Task: estimate the r2SCAN with HSE06 band edges result for the Nb₃In/O-terminated diamond(111) contact (remark: this method failed its lab check).
Answer: electron barrier 3.57 eV and hole barrier 1.73 eV

Q: What does r2SCAN+rVV10 with HSE06 band edges give for Fd-3m LaRu2(111) on P63/mmc MoS2(0001) (remark: this method failed a lab check: a barrier's change between two metals on one substrate)?
A: The electron barrier is 0.41 eV and the hole barrier is 1.04 eV.

Q: What does r2SCAN with HSE06 band edges give for the PdSb₂/SiGe(001) contact (remark: this method failed its lab check)?
A: The electron barrier is 0.79 eV and the hole barrier is 0.24 eV.

Task: estimate the r2SCAN with HSE06 band edges result for the Ni₂Si/GaN(0001) contact (remark: this method failed its lab check).
Answer: electron barrier 1.07 eV and hole barrier 2.08 eV

Task: estimate the r2SCAN+rVV10 with HSE06 band edges result for a δ-Ni₂Si(100) contact on tetragonal Ca₂ZnN₂(001) (remark: this method failed a lab check: a barrier's change between two metals on one substrate).
Answer: electron barrier 0.36 eV and hole barrier 1.24 eV

Task: estimate the r2SCAN+rVV10 with HSE06 band edges result for a cubic YB₁₂(110) contact on trigonal Te(10-10) (remark: this method failed a lab check: a barrier's change between two metals on one substrate).
Answer: electron barrier 0.46 eV and hole barrier -0.05 eV

Task: estimate the r2SCAN+rVV10 with HSE06 band edges result for a rutile IrO₂(100) contact on cubic SrTiO₃(110) (remark: this method failed a lab check: a barrier's change between two metals on one substrate).
Answer: electron barrier 1.01 eV and hole barrier 2.33 eV

Task: estimate the r2SCAN+rVV10 with HSE06 band edges result for P21/m MoTe2(001) on Fm-3m CsH(110) (remark: this method failed a lab check: a barrier's change between two metals on one substrate).
Answer: electron barrier 2.76 eV and hole barrier 0.46 eV